First-principles data

- Cd2MgO3 (Cmc21), holes: HSE06 + SOC absolute Seebeck coefficient S(T = 900 K) at doping level N = 1e+18 cm⁻³ 856 μV/K, absolute Seebeck coefficient S(T = 900 K) at doping level N = 1e+19 cm⁻³ 658 μV/K, absolute Seebeck coefficient S(T = 900 K) at doping level N = 1e+20 cm⁻³ 460 μV/K, absolute Seebeck coefficient S(T = 900 K) at doping level N = 1e+21 cm⁻³ 268 μV/K